We ran r2SCAN+rVV10 on Ca2Mg2Bi3 (space group C2/m) and found that its ΔE_hull is 25 meV per atom, its E_coh per atom is 2.98 eV per atom, its density is 5.95 g/cm3 and its SOC-corrected formation energy is -0.718 eV per atom. When orthorhombic In2 Ir1 Sc3 (space group Cmmm, #65) is calculated with DFT-r2SCAN, the Fermi-level DOS projected onto Sc 3d orbitals (per eV per Sc atom) is 0.57, the Fermi-level DOS projected onto Ir 5d orbitals (per eV per Ir atom) is 0.45, the Fermi-level DOS projected onto In 5s orbitals (per eV per In atom) is 0.034 and the Fermi-level DOS projected onto In 5p orbitals (per eV per In atom) is 0.26. We ran DFT-HSE06 on CaYBiSe4 (space group P2/m) and found that its theoretical smallest direct gap is 2.01 eV, its theoretical band gap with SOC is 1.63 eV and its theoretical direct gap Eg,dir with spin-orbit coupling included is 1.95 eV. We ran DFT-r2SCAN on tetragonal Pd2 Ti1 V5 (space group P-4m2, #115) and found that its average volume of titanium atoms by Bader partitioning is 10.4 Å³, its average volume of vanadium atoms by Bader partitioning is 12.2 Å³ and its average volume of palladium atoms by Bader partitioning is 21.0 Å³. We ran r2SCAN + spin-orbit coupling on orthorhombic Sr1 Te4 Y2 (space group Cmcm, #63) and found that its r2SCAN-calculated gap including spin-orbit effects is 0.56 eV. We ran DFT-r2SCAN on orthorhombic As1 Ce1 O2 Ti1 (space group Cmcm, #63) and found that its magnetic moment per atom is 0.2 Bohr magnetons per atom. When rhombohedral K2 O12 Os3 Rh1 (space group R-3m, #166) is calculated with DFT-r2SCAN, the theoretical band gap Eg is 0.0 eV. We ran DFT-r2SCAN on orthorhombic Ca2 Ge1 Ni3 Sn1 (space group Pmma, #51) and found that its average partial charge on calcium by Bader partitioning is 1.36 e, its average partial charge on nickel by Bader partitioning is -0.46 e, its average partial charge on tin by Bader partitioning is -0.36 e and its average partial charge on germanium by Bader partitioning is -0.99 e.